DFT results

gaseous Fe(CO)5⁻, doublet, in loosely held pieces, anion of: pentacarbonyliron by ωB97X-D3(BJ) => minimum Fe-C distance 1.769 angstrom